{"formula": "orthorhombic (Pca2_1) Hf0.5Zr0.5O2(001) ferroelectric capacitor with Ti-terminated TiN(111) electrodes at zero bias", "case": "8 cation planes thick, ordered alloy, rock-salt TiN strained to fit the film, abrupt single-domain model, polarization counted from cubic fluorite, with Hf in place of all the outermost cations at its top interface, polarized away from the top interface, at the interface that the polarization points toward", "xc": "r²SCAN+rVV10", "remark": "not checked against measurements; the film became distorted at an interface; the film reconstructed here", "surface density of contacts between the film's Zr and the electrode's Ti [per nm²]": 13.9, "shortest Zr(film)–Ti(electrode) distance [Å]": 2.88, "average Zr–Ti contact length (Zr in the film, Ti in the electrode) [Å]": 3.36}